crystal, symmetry, case, theory, Seebeck coefficient at 900 K (doping 1e+18 per cm³) [μV/K], Seebeck coefficient at 900 K (doping 1e+19 per cm³) [μV/K], Seebeck coefficient at 900 K (doping 1e+20 per cm³) [μV/K], Seebeck coefficient at 900 K (doping 1e+21 per cm³) [μV/K]
Ba2SiTe4, P21/m, electrons, r2SCAN + spin-orbit coupling, -644, -449, -253, -86